r2SCAN gives a vanadium atom occupying a Ta lattice site (site 1 of 5) in Ta₅NbN₆ (Pm) (1-in-10 replacement) a lattice constant a of 5.184 Å, a lattice constant b of 2.901 Å, a lattice constant c of 8.977 Å, a mean distance from the doped site to its 3 nearest neighbours of 1.958 Å and a change in volume per atom of -1.178 %.
PBEsol gives ordered Zr₀.₅Ti₀.₅N (P2/m) a lattice constant a of 5.373 Å, a lattice constant b of 3.105 Å, a lattice constant c of 10.30 Å and a β of the conventional cell of 99.95 °.
PBE+D3(BJ) gives a freestanding sheet of MoReS₄ (C2/m) (layer number N = 1) a cleavage energy of 0.6 J/m².
r2SCAN gives a Te_As center (5-fold site) in ordered W₀.₅Mo₀.₅PAs (Cm) (8.33% Te substitution) a density of states within about 0.4 eV of the Fermi level of 0.218 states/eV per atom.